With MACE-MPA-0 (machine-learned potential), we obtain for Mn3Pd2Ni2 (R3m) (remark: not the ground state) a VRH shear modulus G of 74.65 GPa, a Hill-averaged Young's modulus of 190.8 GPa, a c11 of 245.5 GPa, a c12 of 83.89 GPa, a c13 of 81.92 GPa and a c33 of 310.3 GPa.
With MACE-MPA-0+D3(BJ) (machine-learned potential), we obtain for ordered In₀.₅Ga₀.₅S (P6̄m2) (at the lattice parameters of InGaSe₂) a VRH shear modulus G of 15.24 GPa, a Hill-averaged Young's modulus of 34.26 GPa, a c11 of 66.39 GPa, a c12 of 16.88 GPa, a c13 of -1.86 GPa and a c33 of 16.12 GPa.
Calculations on boron phosphide (P6₃/mmc) with GFN1-xTB (tight binding) yield a VRH shear modulus G of 39.00 GPa, a Hill-averaged Young's modulus of 100.0 GPa, a c11 of 414.4 GPa, a c12 of 159.8 GPa, a c13 of 2.48 GPa and a c33 of 23.37 GPa. In experiments on BP (F-43m), the shear modulus is 136 GPa and the Young's modulus is 324 GPa.
With SevenNet-0+D3(BJ) (machine-learned potential), we obtain for HfZn₂O₄ (Fd3̄m) a VRH shear modulus G of 42.28 GPa, a Hill-averaged Young's modulus of 116.8 GPa, a c11 of 198.0 GPa, a c12 of 147.9 GPa and a c44 of 60.03 GPa.
With SevenNet-0 (machine-learned potential), we obtain for Ti₂SrPbO₆ (Pmm2) a VRH shear modulus G of 37.81 GPa, a Hill-averaged Young's modulus of 92.30 GPa, a ν_VRH of 0.221, a longitudinal acoustic velocity (polycrystalline average) of 4.282 km/s, a vt (polycrystal) of 2.563 km/s and a Debye temperature from elastic wave velocities of 350.0 K.
Calculations on FeGe2 (P4/mmm) with MACE-MPA-0 (machine-learned potential) yield a VRH shear modulus G of 63.67 GPa, a Hill-averaged Young's modulus of 165.5 GPa, a c11 of 196.4 GPa, a c12 of 92.57 GPa, a c13 of 98.86 GPa and a c33 of 289.2 GPa.
Calculations on ZrMnO₃ (R3c) with SevenNet-0 (machine-learned potential) yield a VRH shear modulus G of 56.58 GPa, a Hill-averaged Young's modulus of 149.9 GPa, a c11 of 232.1 GPa, a c12 of 121.0 GPa, a c13 of 100.6 GPa and a c33 of 185.9 GPa.
With PET-OMat-S (machine-learned potential), we obtain for Co₄WTi (F4̄3m) a VRH shear modulus G of 120.0 GPa, a Hill-averaged Young's modulus of 303.3 GPa, a c11 of 345.4 GPa, a c12 of 147.7 GPa, a c44 of 136.7 GPa and a ν_VRH of 0.263.
Calculations on InSc₄Y₂N₇ (I4mm) with PBEsol yield a VRH shear modulus G of 127.6 GPa, a Hill-averaged Young's modulus of 311.3 GPa, a c11 of 370.9 GPa, a c12 of 83.54 GPa, a c13 of 112.8 GPa and a c33 of 307.7 GPa.
Calculations on Zn₃Cd₂MnO₆ (P3m1) with PET-OMat-S (machine-learned potential) yield a VRH shear modulus G of 31.21 GPa, a Hill-averaged Young's modulus of 85.29 GPa, a c11 of 144.4 GPa, a c12 of 81.75 GPa, a c13 of 83.19 GPa and a c33 of 177.6 GPa.
Calculations on Si₃Sb₄ (P31c) with PBEsol (remark: doubtful) yield a VRH shear modulus G of 8.24 GPa, a Hill-averaged Young's modulus of 22.58 GPa, a c11 of 37.33 GPa, a c12 of 26.23 GPa, a c13 of 17.53 GPa and a c33 of 67.84 GPa.
Calculations on wurtzite mercury sulfide with Stillinger-Weber (force field) yield a VRH shear modulus G of 24.23 GPa, a Hill-averaged Young's modulus of 65.04 GPa, a c11 of 102.7 GPa, a c12 of 54.01 GPa, a c13 of 49.01 GPa and a c33 of 107.7 GPa.